DFT results

1. one Sb atom on free-standing monolayer 1T-HfS2 with two S vacancies, one in each face and as close as they can be, where it lands: r²SCAN+rVV10 (remark: the spin state depends on the k-mesh) Hirshfeld moment of Sb 0.00 μB, net spin moment 1 μB